DFT results

1. Sn3GeSi8 in Cm, -2% uniaxial strain along [010]: DFT-PBEsol longest distance from Sn to its first shell of neighbours 2.615 Å, mean transverse strain 0.394 %
2. Sn3TaSe8 in #10, -1% (010) biaxial strain: r²SCAN+D3(BJ) longest distance from Sn to its first shell of neighbours 2.748 Å, strain normal to the (010) plane 0.359 %